Within HSE06, BaAu2Ga2 (1 0 0) (space group I4/mmm) (6.8 Å slab) is found to have an E_vac − E_F of 3.2 eV.

Within MS-B86bl, Hf2ZrNbN4 (11-20) (space group R-3m) (6.3 Å slab) is found to have an E_vac − E_F of 2.9 eV.

Ti7Co6 (10-11) (space group R-3m) (12.5 Å slab) was studied in HSE06, where its E_vac − E_F equals 3.5 eV.

BaFe2Si2 (1 0 0) (space group I4/mmm) (8.1 Å slab) was studied in PBEsol, where its E_vac − E_F equals 3.3 eV.